We ran LDA on r2SCAN geometries on the γ-line for a rigid shift of 1/6[11-2] on the (111) plane of Cu [Fm-3m] (ε∥ = −2% (biaxial, in-plane, tension positive)) (remark: not checked against measurements) and found that its unstable SFE with out-of-plane relaxation only is 181 mJ/m² and its generalized stacking fault energy (GSFE) at the end of the slip path, relaxed only normal to the fault plane is 42.3 mJ/m².
We ran LDA on r2SCAN geometries on the γ-line for a rigid shift of 1/2[1-10] on the (111) plane of TiAl intermetallic [P4/mmm] (3% out-of-plane compression, with work against the resulting constant stress counted in the energy) (remark: not checked against measurements) and found that its unstable stacking fault energy γ_usf with in-plane relaxation also allowed is 552 mJ/m².
When the γ-line for a rigid shift of 1/3[1-100] on the (0001) plane of cadmium sulfide (CdS) [P6_3mc] (slip between the narrowly spaced planes (glide set), biaxial in-plane strain of −2%) is calculated with HSE06 on r2SCAN geometries (remark: not checked against measurements), the unstable SFE with out-of-plane relaxation only is 646 mJ/m² and the generalized stacking fault energy (GSFE) at the end of the slip path, relaxed only normal to the fault plane is 11.0 mJ/m².
We ran LDA on r2SCAN geometries on slip by 1/6[11-2] on (111) in GaAs [F-43m] (in the glide set) (remark: not checked against measurements) and found that its unstable SFE with out-of-plane relaxation only is 1358 mJ/m² and its generalized stacking fault energy (GSFE) at the end of the slip path, relaxed only normal to the fault plane is 50.9 mJ/m².
When the γ-line for a rigid shift of 1/3[-12-10] on the (10-11) plane of Ru [P6_3/mmc] is calculated with RPBE on r2SCAN geometries (remark: not checked against measurements), the unstable stacking fault energy γ_usf with in-plane relaxation also allowed is 1401 mJ/m².
We ran r2SCAN on the γ-line for a rigid shift of 1/3[-12-10] on the (10-10) plane of Hf [P6_3/mmc] (ε∥ = −2% (biaxial, in-plane, tension positive)) (remark: not checked against measurements) and found that its unstable SFE with out-of-plane relaxation only is 284 mJ/m², its fractional slip displacement at the energy maximum, relaxed only along the plane normal is 0.33 and its maximum restoring stress, relaxation along the plane normal only is 3.81 GPa.
We ran r2SCAN on the γ-line for a rigid shift of 1/3[-1100] on the (0001) plane of SiC [P6_3mc] (4H crystal, shear across the narrowly spaced glide-set layers) (remark: not checked against measurements) and found that its unstable SFE with out-of-plane relaxation only is 3120 mJ/m², its fractional slip displacement at the energy maximum, relaxed only along the plane normal is 0.5, its maximum restoring stress, relaxation along the plane normal only is 55.80 GPa and its generalized stacking fault energy (GSFE) at the end of the slip path, relaxed only normal to the fault plane is 17.1 mJ/m².
We ran RPBE on r2SCAN geometries on the γ-line for a rigid shift of 1/2[11-1] on the (112) plane of ruthenium silicide (RuSi) [Pm-3m] (remark: not checked against measurements; the energy rises all the way to the end) and found that its unstable SFE with out-of-plane relaxation only is 1666 mJ/m².
When the γ-line for a rigid shift of 1/3[-12-10] on the (10-10) plane of indium arsenide (InAs) [P6_3mc] (narrowly spaced planes, interplanar spacing 1.24 Å) is calculated with PBEsol on r2SCAN geometries (remark: not checked against measurements), the unstable stacking fault energy γ_usf with in-plane relaxation also allowed is 1362 mJ/m².
We ran PBEsol on r2SCAN geometries on the γ-line for a rigid shift of 1/2[1-10] on the (111) plane of zinc sulfide (ZnS) [F-43m] (shuffle-set slip, εzz = −3% (z along the slip-plane normal), with the work term for the corresponding constant stress) (remark: not checked against measurements) and found that its unstable SFE with out-of-plane relaxation only is 933 mJ/m².
When slip by 1/3[1-100] on (0001) in Ti [P63/mmc] (under 2% tensile biaxial strain in the plane) is calculated with r2SCAN (remark: not checked against measurements; this method probably overstates the magnetism), the unstable SFE with out-of-plane relaxation only is 476 mJ/m², the fractional slip displacement at the energy maximum, relaxed only along the plane normal is 0.73, the maximum restoring stress, relaxation along the plane normal only is 7.00 GPa and the generalized stacking fault energy (GSFE) at the end of the slip path, relaxed only normal to the fault plane is 364 mJ/m².
When slip by 1/2[1-10] on (111) in CdTe [F-43m] (in the shuffle set, under 3% tensile strain along the plane's normal, counting the work against that constant stress) is calculated with HSE06 on r2SCAN geometries (remark: not checked against measurements), the unstable stacking fault energy γ_usf with in-plane relaxation also allowed is 486 mJ/m².
We ran PBEsol on r2SCAN geometries on the γ-line for a rigid shift of 1/2[1-10] on the (110) plane of Al [Fm-3m] (remark: not checked against measurements) and found that its unstable SFE with out-of-plane relaxation only is 499 mJ/m².
We ran PBEsol on r2SCAN geometries on the γ-line for a rigid shift of 1/3[-12-10] on the (10-10) plane of Y [P6_3/mmc] (remark: not checked against measurements) and found that its unstable SFE with out-of-plane relaxation only is 181 mJ/m².
We ran LDA on r2SCAN geometries on the γ-line for a rigid shift of 1/2[1-11] on the (011) plane of CuAl2 intermetallic [I4/mcm] (glide plane in the 1.19 Å interlayer gap) (remark: not checked against measurements) and found that its unstable SFE with out-of-plane relaxation only is 988 mJ/m².
When the γ-line for a rigid shift of 1/3[2-1-10] on the (01-12) plane of gallium oxide (Ga2O3) [R-3c] (glide plane in the 1.43 Å interlayer gap) is calculated with PBEsol on r2SCAN geometries (remark: not checked against measurements; a relaxation didn't converge; the crystal came apart on this path, so it's no barrier to slip), the unstable SFE with out-of-plane relaxation only is 3393 mJ/m².
When slip by 1/2[1-10] on (001) in TiSi2 [Fddd] (between atomic planes 2.13 Å apart, axes b < a < c) is calculated with LDA on r2SCAN geometries (remark: not checked against measurements), the unstable SFE with out-of-plane relaxation only is 1491 mJ/m².
When slip by [010] on (101) in Ni2Si [Pnma] (between atomic planes 0.77 Å apart, axes b < a < c) is calculated with PBEsol on r2SCAN geometries (remark: not checked against measurements), the unstable stacking fault energy γ_usf with in-plane relaxation also allowed is 768 mJ/m².
We ran LDA on r2SCAN geometries on the γ-line for a rigid shift of 1/6[11-2] on the (111) plane of zinc telluride (ZnTe) [F-43m] (glide-set plane, compressed 3% along the slip-plane normal, with the work term of that constant normal stress included in the energy) (remark: not checked against measurements) and found that its unstable SFE with out-of-plane relaxation only is 822 mJ/m² and its generalized stacking fault energy (GSFE) at the end of the slip path, relaxed only normal to the fault plane is 36.1 mJ/m².
When slip by 1/2[1-11] on (110) in WSi2 [I4/mmm] (between atomic planes 2.20 Å apart, under 3% compressive strain along the plane's normal, counting the work against that constant stress) is calculated with PBEsol on r2SCAN geometries (remark: not checked against measurements), the unstable stacking fault energy γ_usf with in-plane relaxation also allowed is 2205 mJ/m².
When the γ-line for a rigid shift of 1/3[11-20] on the (0001) plane of molybdenum phosphide (MoP) [P-6m2] is calculated with LDA on r2SCAN geometries (remark: not checked against measurements), the unstable SFE with out-of-plane relaxation only is 2699 mJ/m².
When the γ-line for a rigid shift of 1/2[1-10] on the (111) plane of gallium phosphide (GaP) [F-43m] (slip between the widely spaced atomic planes (shuffle)) is calculated with r2SCAN (remark: not checked against measurements), the unstable stacking fault energy γ_usf with in-plane relaxation also allowed is 1470 mJ/m² and the position of the unstable stacking fault as a fraction of the slip vector (normal and lateral relaxation) is 0.5.
When the γ-line for a rigid shift of 1/6[11-2] on the (111) plane of aluminum arsenide (AlAs) [F-43m] (glide set, free-electron concentration of 2×10²⁰ cm⁻³) is calculated with LDA on r2SCAN geometries (remark: not checked against measurements), the unstable SFE with out-of-plane relaxation only is 1335 mJ/m² and the generalized stacking fault energy (GSFE) at the end of the slip path, relaxed only normal to the fault plane is 25.3 mJ/m².
We ran RPBE on r2SCAN geometries on slip by [0001] on (01-10) in CoSn [P6/mmm] (between atomic planes 1.51 Å apart) (remark: not checked against measurements) and found that its unstable SFE with out-of-plane relaxation only is 1499 mJ/m².
We ran PBEsol on r2SCAN geometries on the γ-line for a rigid shift of 1/2[1-10] on the (110) plane of Ge [Fd-3m] (remark: not checked against measurements) and found that its unstable SFE with out-of-plane relaxation only is 1282 mJ/m².
When slip by 1/2[1-11] on (110) in CoAl [Pm-3m] (under 3% compressive strain along the plane's normal, counting the work against that constant stress) is calculated with RPBE on r2SCAN geometries (remark: not checked against measurements), the unstable stacking fault energy γ_usf with in-plane relaxation also allowed is 1404 mJ/m².
We ran PBEsol on r2SCAN geometries on slip by [100] on (001) in CoSi2 [Fm-3m] (between atomic planes 1.29 Å apart, under 3% compressive strain along the plane's normal, counting the work against that constant stress) (remark: not checked against measurements) and found that its unstable SFE with out-of-plane relaxation only is 2282 mJ/m².
We ran PBEsol on r2SCAN geometries on the γ-line for a rigid shift of 1/2[1-10] on the (111) plane of gallium antimonide (GaSb) [F-43m] (shuffle-set slip, 2×10²⁰ conduction electrons per cubic centimeter) (remark: not checked against measurements) and found that its unstable stacking fault energy γ_usf with in-plane relaxation also allowed is 757 mJ/m².
When the γ-line for a rigid shift of 1/2[1-10] on the (111) plane of BN [F-43m] (shuffle-type slip, interplanar direction extended by 3%, energy counted with the work against the fixed normal stress) is calculated with LDA on r2SCAN geometries (remark: not checked against measurements; the crystal is soft or unstable, so it depends on the cell's height), the unstable stacking fault energy γ_usf with in-plane relaxation also allowed is 6070 mJ/m².
We ran PBEsol on r2SCAN geometries on slip by 1/2[1-11] on (110) in FeAl [Pm-3m] (remark: not checked against measurements) and found that its unstable SFE with out-of-plane relaxation only is 854 mJ/m² and its generalized stacking fault energy (GSFE) at the end of the slip path, relaxed only normal to the fault plane is 254 mJ/m².
When the γ-line for a rigid shift of 1/2[1-10] on the (111) plane of Al3Sc intermetallic [Pm-3m] (interlayer gap 2.29 Å at the cut, pre-compressed by 3% along the slip-plane normal, stress held constant and its work counted) is calculated with LDA on r2SCAN geometries (remark: not checked against measurements), the unstable SFE with out-of-plane relaxation only is 1253 mJ/m² and the generalized stacking fault energy (GSFE) at the end of the slip path, relaxed only normal to the fault plane is 736 mJ/m².
When the γ-line for a rigid shift of 1/6[11-2] on the (111) plane of indium phosphide (InP) [F-43m] (glide set, ε∥ = +2% (biaxial, in the slip plane, tension positive)) is calculated with PBEsol on r2SCAN geometries (remark: not checked against measurements), the unstable SFE with out-of-plane relaxation only is 1025 mJ/m² and the generalized stacking fault energy (GSFE) at the end of the slip path, relaxed only normal to the fault plane is 25.2 mJ/m².